Calculated properties

At the GGA-PBE level, IrSn4 (Ccce) (remark: doubtful) shows a density of states within about 0.2 eV of the Fermi level of 0.431 states/eV per atom. According to GGA-PBEsol, the (010) surface of CoNiGeSi (Pmc21) (11.6 Å film) has a density of states within about 0.2 eV of the Fermi level of 0.367 states/eV per atom. According to revPBE, the (100) surface of orthorhombic NiGe (Pnma) (13.3 Å film) has a density of states within about 0.2 eV of the Fermi level of 0.458 states/eV per atom. According to r2SCAN meta-GGA, a (311) film of Rh (about 11 Å thick) has a density of states within about 0.2 eV of the Fermi level of 1.429 states/eV per atom. At the DFT-LDA level, a (100) film of RuNi (about 8 Å thick ({111} on the underlying cubic axes), with Co for the outermost Ni) shows a density of states within about 0.2 eV of the Fermi level of 1.484 states/eV per atom and a spin polarisation near the Fermi level of -17.20 %. At the RPBE level, a (111) slab of Ni3Ga (around 8 angstroms thick, outermost gallium swapped out for silicon) shows a density of states within about 0.2 eV of the Fermi level of 0.997 states/eV per atom, a spin polarisation near the Fermi level of -41.80 % and a largest spin moment on one atom of 0.235 μB. At the GGA-PBEsol level, the PdCd3 (111) surface (Pm-3m) (thickness t = 4.8 Å) (remark: doubtful) shows a density of states within about 0.2 eV of the Fermi level of 0.352 states/eV per atom. At the DFT-LDA level, the HfMoCN (11-20) surface (P3m1) (thickness t = 7.4 Å) shows a density of states within about 0.2 eV of the Fermi level of 0.545 states/eV per atom. At the GGA-PBEsol level, the NiAs-type chromium(II) telluride (10-10) surface (thickness t = 14.0 Å) shows a density of states within about 0.2 eV of the Fermi level of 0.620 states/eV per atom, a spin polarisation near the Fermi level of 49.72 % and a largest spin moment on one atom of 3.554 μB. At the PW91 level, the (100) surface of Rh2CoNi2Al5 (C2/m) (11.7 Å film) shows a density of states within about 0.2 eV of the Fermi level of 0.469 states/eV per atom. At the GGA-PBEsol level, ZrTiN (Cmmm) shows a density of states within about 0.2 eV of the Fermi level of 0.539 states/eV per atom, a shear modulus (Hill average) of 115.2 GPa and a Young's modulus (Hill average) of 290.1 GPa. At the GGA-PBEsol level, the Nb5CN4 (110) surface (I4/m) (thickness t = 4.9 Å) shows a density of states within about 0.2 eV of the Fermi level of 0.497 states/eV per atom. According to r2SCAN meta-GGA, the Ta5As4 (110) surface (I4/m) (thickness t = 20.8 Å) has a density of states within about 0.2 eV of the Fermi level of 0.384 states/eV per atom. According to GGA-PBEsol, the RuNi3 (100) surface (Pmmn) (thickness t = 4.1 Å) has a density of states within about 0.2 eV of the Fermi level of 1.770 states/eV per atom. At the r2SCAN+rVV10 level, the Y2Pd2Pb (100) surface (P4/mbm) (thickness t = 11.6 Å) shows a density of states within about 0.2 eV of the Fermi level of 0.475 states/eV per atom. At the PBE+D3(BJ) level, MoReS2Te2 (Cm) shows a density of states within about 0.2 eV of the Fermi level of 0.440 states/eV per atom. According to rev-vdW-DF2, a sheet of Hf2S2SeTe (Pm) (1 layer) has a density of states within about 0.2 eV of the Fermi level of 0.151 states/eV per atom. At the optB86b-vdW level, the hexagonal close-packed palladium (0001) surface (thickness t = 4.6 Å) shows a density of states within about 0.2 eV of the Fermi level of 2.267 states/eV per atom. According to GGA-PBEsol, the Fe3Ge (111) surface (Pm-3m) (thickness t = 4.1 Å) has a density of states within about 0.2 eV of the Fermi level of 1.131 states/eV per atom and a largest spin moment on one atom of 2.330 μB. According to DFT-LDA, the (010) surface of TiTaAl4 (Amm2) (3.9 Å film) has a density of states within about 0.2 eV of the Fermi level of 0.736 states/eV per atom. At the GGA-PBEsol level, Ni2GeSi (Pmc21) shows a density of states within about 0.2 eV of the Fermi level of 0.301 states/eV per atom. According to r2SCAN meta-GGA, the (111) surface of purple plague (AuAl2) (Fm-3m) (10.4 Å film) has a density of states within about 0.2 eV of the Fermi level of 0.482 states/eV per atom. According to optB86b-vdW, the ZrTiGe2Si2 (100) surface (C2) (thickness t = 10.9 Å) has a density of states within about 0.2 eV of the Fermi level of 0.496 states/eV per atom. According to GGA-PBE, the (100) surface of IrO2 (P42/mnm) (4.5 Å film) has a density of states within about 0.2 eV of the Fermi level of 0.931 states/eV per atom. According to r2SCAN meta-GGA, the W2MoSi6 (010) surface (Fmmm) (thickness t = 3.9 Å) has a density of states within about 0.2 eV of the Fermi level of 1.039 states/eV per atom. According to GGA-PBEsol, a (111) slab of Pt3Zn (around 9 angstroms thick, outermost zinc swapped out for lithium) has a density of states within about 0.2 eV of the Fermi level of 0.961 states/eV per atom. According to GGA-PBE, the (010) surface of Y2GaSn2As (Amm2) (4.4 Å film) (remark: doubtful) has a density of states within about 0.2 eV of the Fermi level of 0.502 states/eV per atom. According to r2SCAN meta-GGA, the Hf3Ge2 (100) surface (P4/mbm) (thickness t = 7.1 Å) has a density of states within about 0.2 eV of the Fermi level of 0.977 states/eV per atom. According to DFT-LDA, the (110) surface of AgCuNiSn (F-43m) (4.4 Å film) has a density of states within about 0.2 eV of the Fermi level of 0.599 states/eV per atom. At the RPBE level, the Ti2Mo2CN (100) surface (I-4m2) (thickness t = 6.4 Å) shows a density of states within about 0.2 eV of the Fermi level of 0.835 states/eV per atom. At the r2SCAN meta-GGA level, the (110) surface of LiPd2Sn (Fm-3m) (6.7 Å film) (remark: doubtful) shows a density of states within about 0.2 eV of the Fermi level of 0.460 states/eV per atom. At the GGA-PBE level, the Hg3Li (0001) surface (P63/mmc) (thickness t = 12.0 Å) (remark: doubtful) shows a density of states within about 0.2 eV of the Fermi level of 0.426 states/eV per atom.